First-principles data

| Compound | Symmetry | System | Method | Ionization energy [eV] |
|---|---|---|---|---|
| monoclinic cobalt(II) hydroxide (Co(OH)₂) | C2/m, #12 | (110) surface plane, terminated by OH over Co, from the bulk band edges | DFT-HSE06 | 5.1 |
| monoclinic CaSb₂F₈ | C2/m, #12 | (201̄) surface plane, terminated by F over F and 2 F, from the bulk band edges | DFT-HSE06 | 8.6 |
| tetragonal LiPN₂ | I4̄2d, #122 | (001) surface plane, terminated by a half-occupied layer of N over LiP, from the bulk band edges | DFT-r2SCAN | 6.6 |
| orthorhombic strontium orthoplumbate (Sr₂PbO₄) | Pbam, #55 | (101) surface plane, terminated by O over O, from the bulk band edges | DFT-r2SCAN | 4.8 |
| Sr2YNbO6 | P21/c | (001) surface, ending in O over 2 Sr, from the bulk band edges | DFT-r2SCAN | 4.5 |
| triclinic Sn₄TiO₁₀ | P1̄, #2 | (012) surface plane, terminated by 5 O over 5 Sn, from the bulk band edges | DFT-HSE06 | 9.2 |
| orthorhombic HgNaPO₄ | Cmcm, #63 | (100) surface plane, terminated by O over NaHgPO₂, from the bulk band edges | DFT-HSE06 | 7.8 |
| orthorhombic barium aluminate (BaAl₂O₄) | P2₁2₁2₁, #19 | (101) surface plane, terminated by Ba₄O₄ over O, from the bulk band edges | DFT-r2SCAN | 5.1 |